First-principles data

Crystal, Space group, Functional, Result
NiCoSb2S2, P21, HSE06 hybrid DFT, calculated band gap 0.00 eV
SrBi2Sb, P4/mmm, r²SCAN+rVV10, "electrons per atom (filled shells, Sb 5p) 3.6; band centre from the Fermi level (filled shells, Sb 5p) -2.46 eV"
Nb3V2Mo3, Immm, r2SCAN meta-GGA, mean Bader charge (Nb) 0.45 e; mean Bader charge (V) 0.39 e; mean Bader charge (Mo) -0.70 e
Rb2BaSrBr6, P21/c, r²SCAN+rVV10, electron effective mass 0.38 m_e
BaYAgS3, P21/m, r²SCAN+rVV10 shifted to the HSE06 gap, refractive index at 589 nm (at 26° from a) 2.50; refractive index at 589 nm (along b) 2.53; refractive index at 589 nm (at 42° from c) 2.54
C14H13NO6, P-1, r²SCAN+rVV10, formation energy -0.38 eV/atom
Mg5GaSn, P4/mmm, r2SCAN meta-GGA, field gradient Vzz (Ga) 5.91 ×10²¹ V/m²; field gradient's asymmetry (Ga) 0.00; quadrupole coupling size (Ga) 24.4 MHz; highest NQR line (Ga) 12.2 MHz; field gradient Vzz (Sn) -2.73 ×10²¹ V/m²; field gradient's asymmetry (Sn) 0.00
Y5As4S, Immm, r2SCAN meta-GGA, shear modulus 59.0 GPa; Young's modulus 143 GPa; Poisson ratio 0.22; density 5.37 g/cm³; hydrostatic bulk modulus 84.3 GPa; universal anisotropy index 0.47
Ga2AlTe3, C2/m, r²SCAN+rVV10, mean Bader charge (Ga) 0.26 e; mean Bader charge (Al) 1.87 e; mean Bader charge (Te) -0.79 e
Mg3Rh5, Cmmm, r2SCAN meta-GGA, states at the Fermi level 0.97 per eV per atom
PdAu3In2, C2/m, r2SCAN meta-GGA, states at Fermi level with spin-orbit coupling 0.29 per eV per atom
WH, P63/mmc, r2SCAN meta-GGA, plasma frequency 5.16 eV; rms Fermi velocity 5.54 ×10⁵ m/s; resistivity times mean free path 10.6 ×10⁻¹⁶ Ω m²; lowest plasma frequency 3.64 eV; highest plasma frequency 7.31 eV; resistivity times mean free path along best axis 5.60 ×10⁻¹⁶ Ω m²
Zn8Se7S, F-43m, r²SCAN + SOC, valence split off energy 0.35 eV; valence spin splitting 0.00 meV; conduction spin splitting 0.00 meV
Mn5(SO3)2(SO4)(OH)4·2H2O, P21/m, r²SCAN+U shifted to the HSE06 gap, onset of direct absorption at 1 per μm 5.43 eV; calculated onset above band gap 0.63 eV; onset of direct absorption at 10 per μm 6.26 eV; direct absorption at 589 nm 0.00 per μm; efficiency of an ideal solar cell 0.5 μm thick by direct absorption 0.0 %
MoPd6Au, P4/mmm, r2SCAN meta-GGA, calculated band gap 0.00 eV
Ba2ThF8, I4/mmm, r2SCAN meta-GGA, nearest neighbours (Th–F) 2.34 Å; nearest neighbours (Ba–F) 2.68 Å